First-principles data

With GGA-PBEsol, we obtain for Al₂IrPt in Cmme a bulk modulus of 213 GPa.

With SevenNet-0+D3(BJ) (machine-learned potential), we obtain for Li2Al2Se3Te in C2 a bulk modulus of 37 GPa.

With HSE12s+SOC, we obtain for RbSeTl in R3m a bulk modulus of 15 GPa.

Calculations on Fe7Al2 in P-3m1 with EAM (force field) yield a bulk modulus of 152 GPa.

Calculations on AuLuSTe in R3̄m with rVV10 yield a bulk modulus of 45 GPa.

With r²SCAN+D3(BJ), we obtain for VTeCl in C2/m a bulk modulus of 36 GPa.

Calculations on Ca8CoPt in Fm-3m with HSE yield a bulk modulus of 28 GPa.

Calculations on HfNbSi in Ima2 with GGA-PBEsol yield a bulk modulus of 174 GPa.

With PBEsol+U, we obtain for Ag₃LiSSe₃Ti in R3m a bulk modulus of 34 GPa.

Calculations on Ag₄Au₃ in Immm with MACE-MPA-0 (machine-learned potential) yield a bulk modulus of 100 GPa.

Calculations on In5P3As2 in C2 with GFN1-xTB (tight binding) yield a bulk modulus of 61 GPa.

Calculations on HfMoTiZn in F4̄3m with GGA-PBEsol yield a bulk modulus of 153 GPa.

With SevenNet-0 (machine-learned potential), we obtain for Al₂PtRh in Fm3̄m (remark: doubtful: the cell is unstable against strain in DFT) a bulk modulus of 189 GPa.

Calculations on MoNb₅ in Cmmm with GGA-PBEsol yield a bulk modulus of 196 GPa.

With Stillinger-Weber (force field), we obtain for CdHg₃S₂Se₂ in Cmm2 a bulk modulus of 59 GPa.

With GGA-PBEsol, we obtain for Cu₃TaTi₂ in Pmmm a bulk modulus of 156 GPa.

Calculations on Cu₄MgNb in F4̄3m with SevenNet-l3i5 (machine-learned potential) yield a bulk modulus of 127 GPa.

Calculations on ordered Sr₀.₅Ca₀.₅Cd in Fm3̄m with GGA-PBEsol yield a bulk modulus of 32 GPa.

With PET-MAD-S 1.6 (machine-learned potential), we obtain for BaZnGaSi2 in I-4m2 a bulk modulus of 60 GPa.

With GGA-PBEsol, we obtain for IrNiSi4 in R-3m a bulk modulus of 176 GPa.

Calculations on zircon-type O₄VY with GGA-PBEsol yield a bulk modulus of 138 GPa. Measurements on O4VY (I41/amd) find a bulk modulus of 138 GPa.

Calculations on GeOTi₂ in R3m with MACE-MPA-0 (machine-learned potential) (remark: doubtful: it relaxed to a cell whose proportions differ from the given one's by over 8%) yield a bulk modulus of 208 GPa.

Calculations on ordered Zr₀.₅Ti₀.₅Zn₅ in C2/m with GGA-PBEsol yield a bulk modulus of 105 GPa.

Calculations on Ga₂NiY in R3̄m with GGA-PBEsol yield a bulk modulus of 100 GPa.

With GGA-PBEsol, we obtain for Ca₃Ga₂Sb₄ in C2/c a bulk modulus of 39 GPa.

With SevenNet-0 (machine-learned potential), we obtain for LiCd2GaTe4 in I-42m a bulk modulus of 28 GPa.

With GGA-PBEsol, we obtain for BaFeP₂Rh in I4̄m2 a bulk modulus of 99 GPa.

With PBE0+SOC, we obtain for Ca4N2HI in R-3m a bulk modulus of 54 GPa.

Calculations on Be₃Se₃TeZn in Pm with PET-OMat-S (machine-learned potential) yield a bulk modulus of 62 GPa.

Calculations on Ti₂W₅ in R3̄m with GGA-PBEsol yield a bulk modulus of 249 GPa.

With PET-OMat-S+D3(BJ) (machine-learned potential), we obtain for RbKLi2Te2 in P4mm a bulk modulus of 22 GPa.

With HSE, we obtain for HfRu2Si2 in I4/mmm a bulk modulus of 216 GPa.